Computed values

We ran r2SCAN+rVV10 on MeOH adsorbed on GaN(0001), with three Cl for every four top Ga atoms (molecular adsorption, coverage 0.95 nm⁻²) (remark: the slab has an unscreened polarization field; at best metastable, as a reacted form is lower in r2SCAN+rVV10) and found that its net charge of the adsorbed species by Bader partitioning is 0.02 e and its adsorption-induced vacuum level shift is -0.30 eV.

When atomic N adsorbed on GaAs(100)-(2×2), ending in As-S pairs (coverage 0.78 per nm²) is calculated with r2SCAN+rVV10, the net charge of the adsorbed species by Bader partitioning is -1.50 e, the adsorption-induced vacuum level shift is -0.10 eV and the size of the Hirshfeld-partitioned spin moment on the adsorbed species is 0.06 Bohr magnetons.

We ran r2SCAN+rVV10 on iPrOH adsorbed on fluorinated anatase TiO2(101), with 5.2 terminal F and 5.2 bridging F per nm² (molecular adsorption, coverage 0.86 nm⁻²) and found that its net charge of the adsorbed species by Bader partitioning is 0.15 e and its adsorption-induced vacuum level shift is -1.03 eV.

We ran rev-vdW-DF2 on SiH2Cl2 adsorbed on Si-terminated IrSi(011) (axes b < a < c) precovered with 7.6 Si per nm² (1.57 nm² cell) and found that its net charge of the adsorbed species by Bader analysis is -0.06 e, its change in surface work function after adsorption is 0.06 eV and its wavenumber of the stiffest harmonic adsorbate mode is 2211 cm⁻¹.

We ran rev-vdW-DF2 on cyclic CH<sub>2</sub>CH<sub>2</sub>CH<sub>2</sub>CH<sub>2</sub>CH adsorbed on Al-terminated Ni<sub>2</sub>Al<sub>3</sub>(10-11) and found that its net charge of the adsorbed species by Bader analysis is -0.79 e, its work-function difference between the surface with and without the adsorbate, one adsorbate per 1.21 nm² is -0.21 eV and its wavenumber of the stiffest harmonic adsorbate mode is 2992 cm⁻¹.

We ran rev-vdW-DF2 on AlCl3 adsorbed on Al-terminated RuAl(100) precovered with 2.5 Me-amd per nm² (1.61 nm² cell, Me-amd: N,N'-dimethylacetamidinate) (remark: the layer rearranges into a higher form than its reference, and a lower one may exist) and found that its net charge of the adsorbed species by Bader analysis is -0.52 e, its change in surface work function after adsorption is 0.62 eV and its wavenumber of the stiffest harmonic adsorbate mode is 457 cm⁻¹.

When Ir–(cyclic C(CH<sub>2</sub>CH<sub>2</sub>)CHCHCHCH) fragment on the Ir(100) surface is calculated with rev-vdW-DF2 (remark: an adsorbate's ring lies on the surface, and has nearly left its metal), the net charge of the adsorbed species by Bader analysis is -0.21 e, the work-function difference between the surface with and without the adsorbate, one adsorbate per 1.19 nm² is -1.22 eV and the wavenumber of the stiffest harmonic adsorbate mode is 3090 cm⁻¹.

We ran rev-vdW-DF2 on HCOOH adsorbed on the Mo(321) surface precovered with 3.6 × 10^14 N(CH<sub>3</sub>)<sub>2</sub>/cm² (in-plane cell area 1.11 nm²) and found that its net charge of the adsorbed species by Bader analysis is -1.05 e, its change in surface work function after adsorption is 0.12 eV and its wavenumber of the stiffest harmonic adsorbate mode is 3384 cm⁻¹.